DFT results

monoclinic Cs3Sr2UTe6 [C2/m] by r²SCAN+rVV10 → rms displacement at 298 K (Cs, a) 0.172 Å, rms displacement at 298 K (Cs, b) 0.165 Å, rms displacement at 298 K (Cs, c) 0.146 Å, rms displacement at 298 K (Sr, a) 0.118 Å, rms displacement at 298 K (Sr, b) 0.117 Å, rms displacement at 298 K (Sr, c) 0.136 Å
monoclinic MnGa2AlS6 [C2/c] by DFT (r2SCAN) → rms displacement at 298 K (Al, a) 0.094 Å, rms displacement at 298 K (Al, b) 0.087 Å, rms displacement at 298 K (Al, c) 0.091 Å, rms displacement at 298 K (S, a) 0.106 Å, rms displacement at 298 K (S, b) 0.092 Å, rms displacement at 298 K (S, c) 0.087 Å
monoclinic Ir2O2F3 [C2/c] by DFT (r2SCAN) → rms displacement at 298 K (Ir, a) 0.055 Å, rms displacement at 298 K (Ir, b) 0.056 Å, rms displacement at 298 K (Ir, c) 0.056 Å, rms displacement at 298 K (O, a) 0.077 Å, rms displacement at 298 K (O, b) 0.083 Å, rms displacement at 298 K (O, c) 0.076 Å
monoclinic Ca2ZrMoO6 [P21/c] by r²SCAN+U → rms displacement at 298 K (Mo, a) 0.054 Å, rms displacement at 298 K (Mo, b) 0.052 Å, rms displacement at 298 K (Mo, c) 0.054 Å, rms displacement at 298 K (O, a) 0.081 Å, rms displacement at 298 K (O, b) 0.081 Å, rms displacement at 298 K (O, c) 0.083 Å
CuGaTeSe [Cc] by r²SCAN+rVV10 → rms displacement at 298 K (Te, a) 0.096 Å, rms displacement at 298 K (Te, b) 0.098 Å, rms displacement at 298 K (Te, c) 0.100 Å, rms displacement at 298 K (Se, a) 0.097 Å, rms displacement at 298 K (Se, b) 0.099 Å, rms displacement at 298 K (Se, c) 0.096 Å
triclinic Gd4Zr3O12 [P-1] by DFT (r2SCAN) → rms displacement at 298 K (O, a) 0.076 Å, rms displacement at 298 K (O, b) 0.080 Å, rms displacement at 298 K (O, c) 0.081 Å
orthorhombic Y2Te3 (yttrium(III) telluride) [Fddd] by r²SCAN+rVV10 → rms displacement at 298 K (Y, a) 0.105 Å, rms displacement at 298 K (Y, b) 0.105 Å, rms displacement at 298 K (Y, c) 0.101 Å, rms displacement at 298 K (Te, a) 0.103 Å, rms displacement at 298 K (Te, b) 0.105 Å, rms displacement at 298 K (Te, c) 0.104 Å
beta-cobalt tetraborate by r²SCAN+U → rms displacement at 298 K (Co, a) 0.060 Å, rms displacement at 298 K (Co, b) 0.069 Å, rms displacement at 298 K (Co, c) 0.069 Å, rms displacement at 298 K (B, a) 0.058 Å, rms displacement at 298 K (B, b) 0.058 Å, rms displacement at 298 K (B, c) 0.057 Å